compound  space group  functional  mean atomic volume [Å^3/atom]
CdPbTe$_{2}$  P3m1  PBE+D3  40.5
H$_{2}$HgSiO$_{4}$  Pm  GGA-PBEsol  8.6